Computed values

PBEsol on HSE06 geometries predicts that In-site Hg (HgIn) in bixbyite In<sub>2</sub>O<sub>3</sub> (charge 0, spin 1/2, on the In site with 6 O at a mean 2.19 Å, about C2 symmetry, nucleus: In with 6 O at 2.12 to 2.23 Å, 2.23 Å from the atom with the most spin, mean of 2 alike) has a ¹¹⁵In nuclear quadrupole coupling constant of 116 MHz and a ∫(ρ↑ − ρ↓) dV over the atom's Voronoi cell of -0.002 electrons.